First-principles data

a free-standing (111) film of 10 cation layers cut from polar orthorhombic (Pca21) HfO2, polar axis c, with 4 H2O taken up on each face and 1 × (H⁺ taken off on the positive face and H⁺ added on the negative face) per 45 Å² cell
functional: r2SCAN+rVV10
remark: not checked against measurements
spacing between cation layers 1 and 2 (counted from the polarization's positive face): 2.943 Å
spacing between cation layers 2 and 3 (counted from the polarization's positive face): 2.939 Å
spacing between cation layers 3 and 4 (counted from the polarization's positive face): 2.939 Å
spacing between cation layers 4 and 5 (counted from the polarization's positive face): 2.939 Å
spacing between cation layers 5 and 6 (counted from the polarization's positive face): 2.939 Å
spacing between cation layers 6 and 7 (counted from the polarization's positive face): 2.939 Å

unsupported 10-cation-layer slab model of the rutile (P42/mnm) GeO₂ (101) surface, bare
functional: r2SCAN+rVV10
remark: not checked against measurements
spacing between cation layers 1 and 2 (counted from the surface, mean of both faces): 2.399 Å
spacing between cation layers 2 and 3 (counted from the surface, mean of both faces): 2.416 Å
spacing between cation layers 3 and 4 (counted from the surface, mean of both faces): 2.405 Å
spacing between cation layers 4 and 5 (counted from the surface, mean of both faces): 2.407 Å
spacing between cation layers 5 and 6 (counted from the surface, mean of both faces): 2.407 Å

freestanding (001)-oriented film of SnO₂ in the α-PbO₂ structure (Pbcn, 2 cation layers thick), indexed on a 4.7 × 5.7 × 5.2 Å cell, bare
functional: r2SCAN+rVV10
remark: not checked against measurements; the film left that phase as it relaxed, and what it became depends on the search
spacing between cation layers 1 and 2 (counted from the surface, mean of both faces): 2.517 Å

unsupported 6-cation-layer (011) slab cleaved from ferroelectric o-ZrO₂ (Pca21), polar axis c, bare
functional: r2SCAN+rVV10
remark: not checked against measurements; it may have no barrier to the lower form; only metastable
spacing between cation layers 1 and 2 (counted from the polarization's positive face): 1.726 Å
spacing between cation layers 2 and 3 (counted from the polarization's positive face): 1.844 Å
spacing between cation layers 3 and 4 (counted from the polarization's positive face): 1.693 Å
spacing between cation layers 4 and 5 (counted from the polarization's positive face): 2.005 Å
spacing between cation layers 5 and 6 (counted from the polarization's positive face): 1.489 Å